Calculated properties

crystal	space group	theory	static dielectric constant	expt.
paraelectric SbSI	Pnma	PBE+D3	55.5	SbSI (phase not stated): static permittivity = 2000 (273 K, at 100 kHz)
wurtzite AlN	P6_3mc, no. 186	GGA-PBE	8.8	static permittivity = 9 (approximate)